DFT results

formula; space group; method; relative energy of the ZrBeSi-type form by the RPA [meV per atom]
ZrNH; P-62m; the RPA on a second structure type (on r2SCAN's orbitals); 112